Relaxed structures from a DFT study of a recoiling O atom in HfO2; monoclinic baddeleyite structure, axes a < b < c, β = 99°, bonded to 3 Hf, 192-atom cell at 0 K, 40° from pointing at a bonded neighbour, on a line that passes 1.2 Å from the O atom 2.5 Å ahead

They can include metastable forms, forms that only their symmetry keeps from distorting, and reference structures, such as a clean host or a free molecule. Many lattices were held, and may come from another functional. Learned potentials proposed many of the starting structures, and made any amorphous part.

A supercell after a recoil (64 Hf and 128 O atoms), relaxed in r2SCAN:
192
Lattice="8.4685 0 10.3744 6.806 -5.1587 -10.4056 10.183 10.3175 -0.0208" pbc="T T T"
Hf 10.573 -0.136 -9.366
Hf 15.693 5 -9.355
Hf 12.803 2.417 -8.882
O 9.42 -1.728 -8.769
O 14.523 3.51 -8.658
O 6.079 -3.794 -7.934
O 11.222 1.297 -7.924
O 16.822 4 -7.76
O 11.668 -1.217 -7.71
O 8.466 -3.412 -7.253
O 13.53 1.802 -7.002
Hf 10.15 -2.333 -6.753
Hf 15.267 2.862 -6.751
Hf 17.442 5.5 -6.391
Hf 12.358 0.273 -6.3
O 19.266 4.637 -6.256
O 14.08 -0.769 -6.063
O 8.929 -0.878 -6.042
O 14.103 4.371 -6.047
O 15.89 1.428 -5.371
O 15.865 6.577 -5.361
O 10.805 -3.73 -5.337
O 10.779 1.369 -5.319
O 16.448 3.966 -5.155
O 6.173 -1.25 -5.093
O 11.28 -1.257 -5.115
O 11.287 3.889 -5.096
O 19.203 2.945 -4.584
O 18.238 6.258 -4.599
O 8 0.931 -4.411
O 13.093 0.918 -4.417
O 13.123 6.09 -4.412
Hf 14.858 -0.081 -4.151
Hf 19.763 4.936 -4.187
Hf 4.606 -0.15 -4.105
Hf 9.717 -0.167 -4.143
Hf 9.699 4.994 -4.12
Hf 14.834 4.987 -4.148
Hf 17.347 2.599 -3.79
Hf 6.833 -2.72 -3.712
Hf 11.926 -2.738 -3.718
Hf 6.811 2.431 -3.685
Hf 11.919 2.417 -3.7
Hf 11.933 7.558 -3.718
O 13.604 3.509 -3.466
O 3.437 -1.639 -3.366
O 8.533 -1.618 -3.397
O 13.674 -1.631 -3.437
O 8.526 3.496 -3.398
O 18.347 4.268 -2.837
O 15.465 6.492 -2.775
O 10.404 -3.853 -2.731
O 5.256 1.299 -2.706
O 10.323 1.298 -2.728
O 15.46 1.32 -2.734
O 10.373 6.471 -2.725
O 5.753 -1.192 -2.477
O 10.864 -1.195 -2.521
O 15.986 -1.183 -2.534
O 21.008 3.938 -2.523
O 10.839 3.963 -2.498
O 15.863 3.955 -2.544
O 17.844 1.818 -1.916
O 17.8 6.903 -1.862
O 12.729 -3.383 -1.82
O 7.556 1.773 -1.784
O 12.64 1.775 -1.821
O 12.666 6.954 -1.801
Hf 14.395 -2.252 -1.596
Hf 14.384 2.848 -1.579
Hf 9.3 -2.32 -1.547
Hf 9.276 2.858 -1.527
Hf 19.503 2.926 -1.497
Hf 14.413 7.953 -1.542
Hf 16.616 0.353 -1.191
Hf 16.761 5.305 -1.191
Hf 6.417 0.271 -1.098
Hf 11.46 0.283 -1.123
Hf 11.504 5.426 -1.098
Hf 21.7 5.452 -1.147
O 13.18 -0.795 -0.86
O 18.329 -0.747 -0.917
O 23.453 4.397 -0.876
O 8.113 -0.82 -0.818
O 8.106 4.359 -0.826
O 13.202 4.35 -0.845
O 3.017 -0.734 -0.687
O 18.231 4.105 -0.491
O 15.018 1.401 -0.153
O 15.088 6.485 -0.181
O 20.141 6.527 -0.152
O 4.802 1.346 -0.098
O 9.896 1.39 -0.126
O 20.119 1.409 -0.13
O 9.93 6.546 -0.134
O 15.396 -3.804 -0.033
O 15.471 -1.201 0.029
O 10.479 9.05 0.049
O 5.366 -1.342 0.116
O 10.422 -1.274 0.083
O 5.317 3.875 0.102
O 10.423 3.899 0.097
O 15.528 3.873 0.075
O 20.67 3.922 0.095
O 17.344 0.959 0.728
O 17.417 6.094 0.729
O 22.495 6.136 0.729
O 7.096 0.869 0.822
O 12.195 0.933 0.774
O 7.134 6.064 0.809
O 12.27 6.109 0.774
Hf 13.907 -0.086 1.009
Hf 13.981 4.996 1.032
Hf 8.848 -0.174 1.069
Hf 8.85 5.005 1.065
Hf 19.073 4.977 1.13
Hf 3.969 -0.305 1.152
Hf 11.084 -2.727 1.482
Hf 16.037 -2.518 1.524
Hf 5.967 2.413 1.509
Hf 11.043 2.44 1.505
Hf 16.165 2.44 1.494
Hf 16.199 7.479 1.493
Hf 11.087 7.58 1.48
O 7.703 -1.683 1.784
O 12.791 -1.63 1.757
O 7.681 3.474 1.75
O 12.771 3.503 1.756
O 12.758 8.735 1.786
O 17.828 3.556 1.909
O 9.497 6.483 2.44
O 4.381 1.257 2.462
O 9.476 1.306 2.47
O 14.582 1.321 2.454
O 14.602 6.449 2.453
O 19.725 6.481 2.47
O 10.013 -1.186 2.681
O 15.076 -1.153 2.665
O 15.084 3.949 2.683
O 9.97 3.965 2.689
O 20.196 3.952 2.701
O 15.138 9.063 2.696
O 16.913 1.727 3.37
O 6.673 1.792 3.404
O 11.781 1.79 3.4
O 11.761 6.938 3.385
O 16.959 6.854 3.357
O 21.988 6.948 3.366
Hf 13.506 2.866 3.65
Hf 18.629 7.999 3.636
Hf 13.477 -2.29 3.667
Hf 8.399 2.844 3.663
Hf 18.606 2.849 3.684
Hf 13.396 8.031 3.824
Hf 5.514 0.248 4.125
Hf 10.615 0.278 4.095
Hf 15.717 0.302 4.111
Hf 10.613 5.413 4.104
Hf 15.725 5.417 4.092
Hf 20.838 5.426 4.093
O 12.361 4.382 4.343
O 7.259 -0.817 4.359
O 12.338 -0.782 4.375
O 17.406 4.29 4.433
O 9.051 1.374 5.061
O 14.138 1.387 5.064
O 14.216 6.485 5.058
O 19.264 6.525 5.052
O 9.573 -1.291 5.271
O 9.543 3.857 5.274
O 14.645 3.87 5.285
O 14.725 9.084 5.286
O 6.297 0.926 5.987
O 11.326 0.879 6.024
O 16.491 6.104 5.987
O 11.248 5.879 6.05
Hf 7.972 -0.178 6.224
Hf 13.061 5 6.263
Hf 10.196 2.43 6.688
Hf 15.249 7.581 6.67
O 11.957 3.403 6.939
O 16.998 8.646 6.949
O 8.626 1.294 7.661
O 13.73 6.44 7.678
O 19.31 9.1 7.805
O 14.224 3.95 7.887
O 16.019 6.945 8.594
O 10.92 1.768 8.663
Hf 17.73 7.98 8.818
Hf 12.648 2.836 8.858
Hf 9.767 0.165 9.141
Hf 14.853 5.426 9.278

A supercell after a recoil (64 Hf and 128 O atoms), relaxed in r2SCAN:
192
Lattice="8.4685 0 10.3744 6.806 -5.1587 -10.4056 10.183 10.3175 -0.0208" pbc="T T T"
Hf 10.534 -0.247 -9.262
Hf 15.682 4.978 -9.337
Hf 12.761 2.39 -8.899
Hf 7.575 -2.587 -8.795
O 9.491 -2.01 -8.731
O 14.516 3.465 -8.658
O 6.083 -3.84 -7.897
O 11.211 1.266 -7.901
O 11.656 -1.255 -7.679
O 16.816 3.96 -7.741
O 8.471 -3.56 -7.115
O 13.517 1.758 -7
Hf 15.225 2.834 -6.769
Hf 10.136 -2.403 -6.717
Hf 12.339 0.25 -6.285
Hf 17.431 5.38 -6.29
O 8.957 -0.87 -6.092
O 14.093 4.362 -6.055
O 14.061 -0.819 -6.027
O 19.088 4.221 -5.939
O 15.867 1.333 -5.382
O 10.765 -3.813 -5.307
O 10.781 1.364 -5.319
O 15.89 6.527 -5.332
O 6.175 -1.275 -5.092
O 11.271 -1.303 -5.098
O 16.36 3.848 -5.145
O 11.296 3.878 -5.104
O 7.991 0.903 -4.41
O 13.087 0.894 -4.403
O 13.124 6.074 -4.415
O 18.192 6.077 -4.421
Hf 9.711 -0.174 -4.146
Hf 14.812 -0.169 -4.138
Hf 4.627 -0.144 -4.124
Hf 19.869 4.923 -4.083
Hf 9.706 4.997 -4.142
Hf 14.827 4.976 -4.141
Hf 17.013 2.323 -3.795
Hf 11.911 -2.763 -3.678
Hf 6.833 -2.738 -3.692
Hf 6.806 2.446 -3.698
Hf 11.929 2.411 -3.695
Hf 11.943 7.556 -3.736
O 13.646 3.484 -3.451
O 8.554 -1.678 -3.44
O 13.637 -1.678 -3.422
O 3.436 -1.617 -3.375
O 8.54 3.483 -3.438
O 18.632 3.479 -3.337
O 15.473 1.34 -2.751
O 10.349 -3.867 -2.712
O 5.255 1.311 -2.715
O 10.339 1.287 -2.734
O 10.379 6.465 -2.748
O 15.433 6.481 -2.74
O 5.756 -1.185 -2.486
O 10.849 -1.211 -2.512
O 15.927 -1.19 -2.516
O 21.037 3.948 -2.539
O 10.845 3.954 -2.521
O 15.962 3.968 -2.533
O 18.06 1.098 -2.422
O 12.685 -3.418 -1.797
O 7.558 1.788 -1.803
O 12.657 1.776 -1.819
O 12.67 6.955 -1.833
O 17.723 6.983 -1.8
Hf 14.38 -2.281 -1.555
Hf 14.388 7.991 -1.551
Hf 9.292 -2.321 -1.532
Hf 19.138 2.656 -1.473
Hf 14.407 2.842 -1.544
Hf 9.286 2.854 -1.546
Hf 6.434 0.279 -1.115
Hf 11.48 0.274 -1.118
Hf 16.693 0.357 -1.065
Hf 11.51 5.425 -1.123
Hf 16.617 5.4 -1.12
Hf 21.657 5.365 -1.135
O 8.148 -0.775 -0.852
O 13.175 -0.813 -0.86
O 13.19 4.329 -0.853
O 23.458 4.387 -0.87
O 18.428 4.512 -0.902
O 8.104 4.342 -0.836
O 18.28 -0.879 -0.745
O 3.023 -0.743 -0.69
O 17.354 2.249 -0.513
O 14.95 1.352 -0.151
O 4.801 1.327 -0.096
O 20.056 1.287 -0.107
O 9.904 1.391 -0.13
O 9.933 6.532 -0.148
O 15.043 6.545 -0.149
O 20.163 6.551 -0.143
O 15.397 -3.852 -0.002
O 10.48 9.036 0.038
O 5.393 -1.323 0.112
O 10.429 -1.269 0.09
O 15.43 -1.303 0.07
O 5.341 3.825 0.121
O 20.637 3.842 0.098
O 10.427 3.894 0.074
O 15.47 3.919 0.078
O 12.297 6.152 0.695
O 7.11 0.871 0.813
O 12.214 0.927 0.766
O 17.335 6.001 0.798
O 7.134 6.06 0.797
O 22.473 6.076 0.769
Hf 13.94 -0.101 1.032
Hf 8.846 4.988 1.036
Hf 13.961 4.984 1.047
Hf 19.1 4.991 1.031
Hf 3.999 -0.272 1.117
Hf 8.869 -0.169 1.064
O 17.138 0.502 1.138
Hf 16.293 2.383 1.366
Hf 11.093 7.579 1.443
Hf 11.101 -2.736 1.485
Hf 5.982 2.401 1.521
Hf 11.054 2.421 1.49
Hf 16.217 7.491 1.497
O 7.725 -1.706 1.748
O 12.8 -1.654 1.773
O 7.674 3.48 1.767
O 12.744 3.535 1.768
O 17.948 3.489 1.767
O 12.734 8.854 1.808
O 9.524 6.474 2.423
O 19.709 6.458 2.44
O 4.43 1.211 2.506
O 9.48 1.3 2.47
O 14.593 1.304 2.454
O 14.604 6.458 2.45
O 10.015 -1.191 2.68
O 15.089 -1.202 2.698
O 9.967 3.94 2.654
O 20.223 3.947 2.686
O 15.096 3.956 2.676
O 15.143 9.051 2.69
O 11.894 6.857 3.2
O 6.698 1.776 3.42
O 11.813 1.753 3.358
O 16.896 1.834 3.408
O 16.924 6.909 3.384
O 21.977 6.944 3.379
Hf 13.536 2.859 3.635
Hf 18.643 7.989 3.627
Hf 13.489 -2.315 3.68
Hf 8.422 2.843 3.668
Hf 18.624 2.855 3.658
Hf 13.515 7.991 3.658
Hf 10.658 5.429 3.997
Hf 5.552 0.245 4.14
Hf 10.636 0.283 4.093
Hf 15.752 0.326 4.06
Hf 15.717 5.413 4.101
Hf 20.833 5.409 4.07
O 7.281 -0.809 4.349
O 12.331 -0.81 4.384
O 12.304 4.285 4.385
O 17.457 4.366 4.354
O 19.271 6.529 5.037
O 9.06 1.383 5.074
O 14.165 1.399 5.054
O 14.172 6.554 5.054
O 9.578 -1.285 5.268
O 9.577 3.886 5.285
O 14.616 3.923 5.308
O 14.649 9.045 5.279
O 11.499 6.283 5.626
O 6.286 0.905 5.995
O 11.371 0.94 5.993
O 16.471 6.072 5.99
Hf 7.993 -0.179 6.229
Hf 12.987 5.059 6.284
Hf 10.193 2.442 6.709
Hf 15.274 7.578 6.708
O 17.021 8.641 6.941
O 11.879 3.517 7.005
O 8.617 1.28 7.674
O 13.791 6.461 7.671
O 19.328 9.095 7.8
O 14.199 3.947 7.905
O 10.935 1.735 8.639
O 16.053 6.925 8.603
Hf 17.74 7.977 8.819
Hf 12.653 2.838 8.881
Hf 9.762 0.163 9.143
Hf 14.841 5.422 9.283
